DFT results

amorphous SiO2 with 4.1 OH/nm², reaction O-[C8H11O2Si]* + HfCl4 → O-HfCl3* + [C8H11O2Si]Cl at a full inhibitor layer of trimethoxy(phenyl)silane (bound by SiPh(OMe)3 + H* → SiC8H11O2* + CH4O; 2.1 per nm²), less one molecule per cell,, 10 Pa gas pressure, 1.45 nm² cell by transition-state theory on HSE06-D3(BJ)//r2SCAN+rVV10 (remark: not checked against measurements; one patch of a glass that a learned potential made; the reference layer relaxed to a lower form; the slab has a lower form; with estimated vibrations) => log10 of the forward rate constant from the adsorbed state (s⁻¹) at 250 °C -10.9